First-principles data

* Pb₄Mg₃S₃Se₄ in R3m, rhombohedral, neutral antisite Pb on the Mg sublattice (Pb_Mg) (site 3 of 3), 42-atom cell, from the pure elements: optPBE-vdW (remark: doubtful: it includes the strain energy of another functional's geometry) formation energy 1.79 eV
* CaMgAgGa in F-43m, (110) surface, 9.8 Å film: vdW-DF3-opt2 calculated band gap 0.00 eV
* CuV₅ (010) surface in Cmmm, orthorhombic, 6.0 Å film: HISS calculated band gap 0.00 eV
* Mn₂PbCl₆ (101̄1) surface in P3̄1m, trigonal, 12.4 Å film: DFT-LDA net magnetic moment 1.11 μB per atom
* Cu2Ag3 in C2/m: r²SCAN calculated band gap 0.00 eV
* body-centered cubic Au, Nb on a lattice site (Nb_Au), 1 in 32: mBEEF (remark: doubtful: it includes the strain energy of another functional's geometry) substitution energy -0.18 eV
* Hg5Se3Te2 in Imm2: r²SCAN+D4 volume 31.4 Å³ per atom
* Zr₃GeN in Cmcm, orthorhombic: AM05 density of states within about 0.4 eV of the Fermi level 0.477 states/eV per atom
* Zr2RhAu6 in C2/m, (001) surface, 6.2 Å film: HSE (remark: doubtful) density of states within about 0.2 eV of the Fermi level 0.610 states/eV per atom
* Ga₅AgCa₂ in P2₁/m, monoclinic, neutral interstitial C (Cᵢ), 32-atom cell: rev-vdW-DF2 density of states within about 0.4 eV of the Fermi level 0.313 states/eV per atom
* Cu₃Pd₄As in I4/mmm, tetragonal, Ge incorporated on the As sublattice (Ge_As), 1 in 4: GGA-PBEsol substitution energy -0.70 eV
* Co₃FeSc₄ (100) surface in I4/mmm, tetragonal, 10.8 Å film: r²SCAN calculated band gap 0.00 eV